CuV2F12 in P-1, free-standing 2D crystal, thickness 1 layer by LDA => calculated bandgap energy 0.37 eV
K4Pd2H6BrCl in Imm2 by rSCAN => calculated bandgap energy 2.53 eV